crystal	case	theory	remark	result
otherwise H-covered Si(001)-2×1	reaction SiCl4(g) → SiCl3* + Cl* (dissociative adsorption) at the two atoms of one dimer (bare Ge and bare Ge), 2.36 nm² cell	HSE06-D3(BJ)//r2SCAN+rVV10	r2SCAN+rVV10 missed its lab check on barriers	forward reaction barrier from the adsorbed state 0.52 eV; saddle-point energy relative to the separated reactants -0.07 eV; reverse reaction barrier 2.01 eV; overall kinetic barrier (largest cumulative energy climb between any state and a later one) 0.52 eV
amorphous SiO2 with 4.1 OH/nm²	reaction O-H* + O-SiHCl2* → (O)2SiHCl* + HCl (later ligand exchange; following O-H* + SiHCl3 → O-SiHCl2* + HCl; the grafted Si is bonded to one O of the surface), 1.45 nm² supercell	RPBE//r2SCAN+rVV10	r2SCAN+rVV10 missed its lab check on barriers; one patch of a glass that a learned potential made	E_a 1.13 eV; reverse barrier from the adsorbed products 1.04 eV; max(E_j − E_i) over all states i and later states j of the reaction path, including the desorbed state 1.18 eV
bare Si(100), with buckled dimers (p(2×2))	etch step SOCl2(g) → Cl (on 1 Si) + SOCl (on 1 Si) (SOCl2 breaking its S-Cl bond), 1.18 nm² cell	r2SCAN+rVV10	not checked against measurements; no saddle was found; the barrier from the intact adsorbed state is unknown	activation barrier with respect to the path's initial configuration 0.00 eV
β-phase Si3N4(0001) with surface group densities of 6.0 nm⁻² (NH2) and 6.0 nm⁻² (NH)	reaction N-H* + ZrCl4 → N-ZrCl3* + HCl (first ligand exchange), 1.50 nm² supercell	HSE06-D3(BJ)//r2SCAN+rVV10	r2SCAN+rVV10 missed its lab check on barriers; a higher saddle may lie on the way; other bonds change too	forward reaction barrier from the adsorbed state 1.16 eV; max(E_j − E_i) over all states i and later states j of the reaction path, including the desorbed state 1.39 eV